First-principles data

Crystal	Symmetry	Case	Theory	Remark	Result
W2MoSi6(100)	C2/m	11.8 Å film	DFT (PBE)	-	density of states within about 0.2 eV of the Fermi energy 0.351 states/eV per atom
BaNi2P2	I4/mmm	-	vdW-DF-C09	-	density of states within about 0.2 eV of the Fermi energy 0.730 states/eV per atom
Ba2Ca5(100)	C2/m	19.7 Å film	DFT-LDA	-	density of states within about 0.2 eV of the Fermi energy 1.258 states/eV per atom
Pt	-	(001)-oriented film, about 10 Å thick, with Ni for the outermost Pt	DFT-LDA	-	density of states within about 0.2 eV of the Fermi energy 1.737 states/eV per atom; spin polarization near E_F -52.57 %; max. atomic spin moment m_s 0.920 μ_B
tetragonal BaFe2As2(100)	I4/mmm	5.9 Å film	r2SCAN+rVV10	doubtful	density of states within about 0.2 eV of the Fermi energy 1.092 states/eV per atom
Rh3Si2	-	(0001)-oriented film, about 10 Å thick	DFT-LDA	-	density of states within about 0.2 eV of the Fermi energy 0.545 states/eV per atom
PdNiSi2	P21/m	(001) surface, 11.7 Å film	DFT (PBE)	-	density of states within about 0.2 eV of the Fermi energy 0.444 states/eV per atom
PtNiSn2(010)	Pnnm	7.1 Å film	DFT (PBE)	-	density of states within about 0.2 eV of the Fermi energy 0.516 states/eV per atom
MnZnTe2	-	(10-10)-oriented film, about 11 Å thick, with Se for the outermost Te	DFT (PBE)	-	density of states within about 0.2 eV of the Fermi energy 0.313 states/eV per atom; spin polarization near E_F 6.99 %; max. atomic spin moment m_s 4.207 μ_B
Cu2Al3	-	(0001)-oriented film, about 10 Å thick	DFT (PBEsol)	doubtful	density of states within about 0.2 eV of the Fermi energy 0.475 states/eV per atom
Ru	Fm-3m	(001) surface, 9.4 Å film	DFT (PBE)	-	density of states within about 0.2 eV of the Fermi energy 1.583 states/eV per atom
NiSi	Pmmn	(010) surface, 6.6 Å film	DFT (PBEsol)	-	density of states within about 0.2 eV of the Fermi energy 0.358 states/eV per atom
Ta2NbC3	Immm	(001) surface, 19.0 Å film	DFT (PBE)	-	density of states within about 0.2 eV of the Fermi energy 0.384 states/eV per atom
trigonal Ti2C(11-20)	R-3m	7.7 Å film	DFT (PBE)	-	density of states within about 0.2 eV of the Fermi energy 1.048 states/eV per atom
HfTiN2	P-3m1	-	DFT (r2SCAN)	-	density of states within about 0.2 eV of the Fermi energy 0.351 states/eV per atom; Fermi-surface average of v_F 4.893 10⁵ m/s
millerite (NiS)	-	(11-20) surface, 18.8 Å film	DFT (PBEsol)	-	density of states within about 0.2 eV of the Fermi energy 0.439 states/eV per atom
MoRu3	P6_3/mmc	-	DFT (PBEsol)	-	density of states within about 0.2 eV of the Fermi energy 0.979 states/eV per atom
C40 NbSi2	P6222	(0001) surface, 4.4 Å film	DFT (PBEsol)	-	density of states within about 0.2 eV of the Fermi energy 0.552 states/eV per atom
Heusler FeCo2In(110)	-	6.2 Å film	DFT (PBEsol)	-	density of states within about 0.2 eV of the Fermi energy 0.971 states/eV per atom; spin polarization near E_F -58.25 %; max. atomic spin moment m_s 2.783 μ_B
NbSnS2Se2	Cm	-	PBE+D3(BJ)	-	density of states within about 0.2 eV of the Fermi energy 0.396 states/eV per atom
NbMo(100)	Cmmm	8.1 Å film	DFT (PBEsol)	-	density of states within about 0.2 eV of the Fermi energy 1.084 states/eV per atom
CoAl	R-3m	-	DFT (r2SCAN)	-	density of states within about 0.2 eV of the Fermi energy 0.775 states/eV per atom; Fermi-surface average of v_F 3.274 10⁵ m/s; spin polarization near E_F -62.29 %; max. atomic spin moment m_s 1.171 μ_B
AgIn(100)	C2/m	7.2 Å film	DFT (PBE)	doubtful	density of states within about 0.2 eV of the Fermi energy 0.477 states/eV per atom
ZrTi2SnTe8	P2/m	2D sheet, 2 layers	PBE+D3(BJ)	-	density of states within about 0.2 eV of the Fermi energy 0.424 states/eV per atom